the reaction cod* + O* → cyclo[CCH2CH2CHCHCH2CH2CH]* + OH* on Ir(211), cod: 1,5-cyclooctadiene
functional: r2SCAN+rVV10//rev-vdW-DF2
remark: not checked against measurements
surface reaction energy ΔE, each adsorbate in its own cell: -0.27 eV

the reaction Ta(Cp)* + H* → Ta* + CpH* on Si-terminated TaSi2(10-12)
functional: RPBE//rev-vdW-DF2
remark: this method puts whole depositions too far uphill
surface reaction energy ΔE, each adsorbate in its own cell: 2.59 eV

dissociation of adsorbed SiCl2F2 into adsorbed SiCl2F and an adsorbed F atom on Si-terminated MnP-type RhSi(011) (axes b < a < c)
functional: rev-vdW-DF2
remark: not checked against measurements
surface reaction energy ΔE, each adsorbate in its own cell: -1.10 eV

otherwise bare Si(001)-(2×1) strained −1.5% in plane, reaction SiH2Cl* → SiH2* + Cl* (decomposition of an adsorbed fragment; the group's Cl moves to a surface Si atom that is three or more bonds from its site, and its Si atom bonds to a surface Si atom that is two bonds from its site) at the two atoms of one dimer (Si-SiH2Cl and Si-Cl), lateral cell area of 2.29 nm²
functional: r2SCAN+rVV10
remark: not checked against measurements
reaction energy to the product, at the best site found: -0.88 eV

the reaction HN(CH3)2* → N(CH3)2* + H* on Rh(111)
functional: optB88-vdW//rev-vdW-DF2
remark: not checked against measurements
surface reaction energy ΔE, each adsorbate in its own cell: 0.21 eV

reaction Co(EtCp)2* → Co(EtCp)* + (EtCp)* on Al/Co-terminated CoAl(110)
functional: r2SCAN+rVV10//rev-vdW-DF2
remark: this method puts whole depositions too far uphill; the energy of spin polarization is rev-vdW-DF2's; the slab's lower magnetic state isn't used
surface reaction energy ΔE, each adsorbate in its own cell: -1.32 eV

reaction AlH(N(CH3)3)* → AlH* + N(CH3)3* on Al-terminated θ-CuAl2(001)
functional: optB88-vdW//rev-vdW-DF2
remark: this method puts whole depositions too far uphill
surface reaction energy ΔE, each adsorbate in its own cell: -0.06 eV

bond scission of adsorbed SiHI that gives SiH* and I* on copper (111)
functional: r2SCAN+rVV10//rev-vdW-DF2
remark: not checked against measurements
surface reaction energy ΔE, each adsorbate in its own cell: -0.59 eV

the reaction cyclo[C(CH2CH3)(SiI)CHCHCHCH]* → (EtCp)* + SiI* on Si-terminated NiSi2(111)
functional: optB88-vdW//rev-vdW-DF2
remark: not checked against measurements
surface reaction energy ΔE, each adsorbate in its own cell: 0.09 eV

bare TiN(100), reaction [C2H3O2]* + HfCl4 → Cl* + [C2H3O2]HfCl3* at a full inhibitor layer of acetic acid (bound by AcOH → C2H3O2* + ½ H2; 5.6 per nm²), 1.78 nm² cell
functional: rev-vdW-DF2//r2SCAN+rVV10
remark: not checked against measurements; in the adsorbed product the ligand only bridges to the surface; other bonds change too
reaction energy from the separated reactants to the adsorbed products: -0.60 eV

bond scission of adsorbed CH3C(O)NCH that gives CH3C(O)NC* and H* on cobalt (0001)
functional: RPBE//rev-vdW-DF2
remark: not checked against measurements
surface reaction energy ΔE, each adsorbate in its own cell: -0.44 eV

bare W(110), reaction Hf(NMe2)4 → C8H23HfN4* + H* (by C-H scission; Hf(NMe2)4 = tetrakis(dimethylamido)hafnium) at a full inhibitor layer of isopropanol (bound by iPrOH → C3H7O* + ½ H2; 4.0 per nm²), 1.48 nm² cell
functional: rev-vdW-DF2//r2SCAN+rVV10
remark: not checked against measurements; other bonds change too
reaction energy from the separated reactants to the adsorbed products: -0.24 eV

*AlHBr2 → *AlHBr + *Br on the Al/Sc-terminated Al3Sc(111) facet
functional: r2SCAN+rVV10//rev-vdW-DF2
remark: this method puts whole depositions too far uphill
surface reaction energy ΔE, each adsorbate in its own cell: -0.31 eV

hydrogen-free silicon oxycarbide glass with 9 atomic percent carbon (simulated as Si42C10O64), reaction Si-C + NH3 → Si-NH2 + H-C of one molecule with one Si-C bond, r(Si–C) = 2.05 Å, one bond selected for low E_TS, attacked Si CN = 2 (O) + 2 (C), leaving C CN = 4 (Si), θ(Si–C–Si) = 100°/101°/113° to this bond
functional: r2SCAN on r2SCAN+rVV10 geometries
remark: the same calculation in r2SCAN+rVV10 missed its lab check on reaction energies; the glass is a bond-switching model
ΔE_r with respect to the isolated gas molecule and the empty glass host (exothermic if < 0): -0.19 eV

the reaction Ru(Cp)* → Ru(cyclo[CCHCHCHCH])* + H* on Ru(0001) precovered with 3.9 N per nm², 1.02 nm² cell
functional: rev-vdW-DF2
remark: this method puts whole depositions too far uphill; the layer rearranges into a higher form than its reference, and a lower one may exist; the search may have missed a lower arrangement of the layer
surface reaction energy ΔE, each adsorbate in its own cell: 0.70 eV

elementary step PH3* + * → PH2* + H* on tetragonal MoSi2(112) with Si termination
functional: r2SCAN+rVV10//rev-vdW-DF2
remark: not checked against measurements
surface reaction energy ΔE, each adsorbate in its own cell: -0.87 eV

otherwise clean Si(001)-2×1 having one Sn atom as dimer partner of the first atom, reaction H* + H* → H2(g) (recombinative desorption) at neighbouring atoms of two dimers in one row (Si-H and Si-H), lateral cell area of 2.36 nm²
functional: rev-vdW-DF2//r2SCAN+rVV10
remark: not checked against measurements
ΔE_rxn (separated products): 1.63 eV
reaction energy with products still adsorbed: 1.55 eV
E_des of the gaseous product: 0.08 eV

bond scission of adsorbed Al(C2H5)2 that gives Al(C2H5)* and C2H5* on the Al-terminated (110) surface of Al3Ti
functional: optB88-vdW//rev-vdW-DF2
remark: this method puts whole depositions too far uphill
surface reaction energy ΔE, each adsorbate in its own cell: 0.05 eV

NiSi(010) surface step CH2NCH(ad) → CH2NC(ad) + H(ad) (Ni/Si-terminated, cell edges b < a < c)
functional: r2SCAN+rVV10//rev-vdW-DF2
remark: not checked against measurements
surface reaction energy ΔE, each adsorbate in its own cell: 0.31 eV

reaction Ti(N(CH3)2)2* + H* → Ti(N(CH3)2)* + HN(CH3)2* on Si/Ti-terminated C54-TiSi2(131) (axes a < b < c)
functional: optB88-vdW//rev-vdW-DF2
remark: this method puts whole depositions too far uphill
surface reaction energy ΔE, each adsorbate in its own cell: 0.87 eV

reaction SiH2F* → SiHF* + H* on Ru/Si-terminated CsCl-type RuSi(110)
functional: r2SCAN+rVV10//rev-vdW-DF2
remark: not checked against measurements
surface reaction energy ΔE, each adsorbate in its own cell: 0.31 eV

elementary step TiF2* + H* → TiF* + HF* on Si/Ti-terminated Ti5Si3(0001)
functional: rev-vdW-DF2
remark: this method puts whole depositions too far uphill; the program warned about an electronic state
surface reaction energy ΔE, each adsorbate in its own cell: 3.09 eV

model of the native oxide film on cobalt, wurtzite CoO(0001) with bridging OH at a surface density of 5.7 nm⁻², reaction OH* + EtOH → OEt* + H2O (EtOH = ethanol), slab cell with a surface area of 1.40 nm²
functional: r2SCAN+rVV10
remark: not checked against measurements
reaction energy from the separated reactants to the adsorbed products: -1.32 eV
reaction energy including product desorption, relative to the separated reactants: 0.38 eV
overall energy change from isolated reactants to isolated products (with annealing of the surface): -0.14 eV
product desorption energy: 1.70 eV

MoO2(C2H4)Br* fragmentation step giving MoO2Br* + C2H4* on an Mo(110) slab
functional: rev-vdW-DF2
remark: this method puts whole depositions too far uphill
surface reaction energy ΔE, each adsorbate in its own cell: -0.15 eV

surface reaction SiH2OCH(CH2N(CH3)2)(CH3)(ads) → dmap(ads) + SiH2(ads) on δ-Ni2Si(100) (Ni termination, b < a < c), dmap: 1-dimethylamino-2-propoxide
functional: rev-vdW-DF2
remark: not checked against measurements
surface reaction energy ΔE, each adsorbate in its own cell: 0.43 eV

the reaction Mo(NH2)F4* → Mo(NH2)F3* + F* on Mo/N-terminated β-Mo2N(001)
functional: r2SCAN+rVV10//rev-vdW-DF2
remark: this method puts whole depositions too far uphill; may include the slab's own magnetism
surface reaction energy ΔE, each adsorbate in its own cell: -0.25 eV

OH-covered Cu2O(100) (5.6 bridging OH per nm²), a model for native Cu oxide, reaction O-H* + Zr(NMe2)4 → O-Zr(NMe2)3* + HNMe2 (Zr(NMe2)4 = tetrakis(dimethylamido)zirconium), slab cell with a surface area of 1.43 nm²
functional: optB88-vdW//r2SCAN+rVV10
remark: not checked against measurements
reaction energy from the separated reactants to the adsorbed products: -2.31 eV
reaction energy including product desorption, relative to the separated reactants: -1.76 eV
product desorption energy: 0.55 eV

hydroxylated monoclinic ZrO2 (-111) surface with a bridging OH density of 4.5 nm⁻², reaction O-H* + Ru(tmm)(CO)3 → O-Ru(CO)3(tmm·H)* (Ru(tmm)(CO)3 = tricarbonyl(trimethylenemethane)ruthenium) at a full inhibitor layer of butanal (bound by butanal + H* → C4H9O*; 3.0 per nm²), slab cell with a surface area of 1.33 nm²
functional: r2SCAN+rVV10
remark: not checked against measurements
reaction energy from the separated reactants to the adsorbed products: 0.84 eV

amorphous Y2O3, reaction Y-O + H2O → Y-OH + H-O of one molecule with one Y-O bond, at one 2.49 Å bond picked as typical, with the attacked Y bonded to 5 O, and the leaving O to 4 Y at angles of 102°, 114° and 115° to the bond
functional: r2SCAN on r2SCAN+rVV10 geometries
remark: the same calculation in r2SCAN+rVV10 missed its lab check on reaction energies; a learned potential made the glass; other bonds change too; the search is unsure in glasses with a metal; the molecule falls apart with no barrier; the attacked bond doesn't fully break
ΔE_r with respect to the isolated gas molecule and the empty glass host (exothermic if < 0): 0.76 eV

methylated amorphous SiO2 (a model of SiOCH), with 2.8 Si-CH3 and 1.4 OH per nm², reaction O-H* + Ru(dmbd)(CO)3 → O-Ru(CO)3(dmbd·H)* (Ru(dmbd)(CO)3 = tricarbonyl(2,3-dimethylbutadiene)ruthenium) at a full inhibitor layer of acetic acid (bound by AcOH + OH* → C2H3O2* + H2O; 0.7 per nm²), 1.45 nm² cell
functional: HSE06-D3(BJ)//r2SCAN+rVV10
remark: not checked against measurements; one patch of a glass that a learned potential made; the slab may have a lower form
reaction energy from the separated reactants to the adsorbed products: 1.59 eV

amorphous Al2O3 film surface with an areal OH density of 7.2/nm², reaction C8H17S* + H* → OctSH at a full inhibitor layer of 1-octanethiol (bound by OctSH + OH* → C8H17S* + H2O; 4.5 per nm²), slab cell with a surface area of 1.11 nm²
functional: r2SCAN+rVV10
remark: this method missed its lab check on layers' densities and losses; one patch of a glass that a learned potential made; the slab has a lower form
reaction energy before product desorption: 0.71 eV
reaction energy with products at infinite separation: 1.78 eV
product desorption energy: 1.07 eV

dissociation step *COOH → *CO + *OH on the (110) facet of NiAl terminated by both Al and Ni
functional: optB88-vdW//rev-vdW-DF2
remark: not checked against measurements
surface reaction energy ΔE, each adsorbate in its own cell: -0.68 eV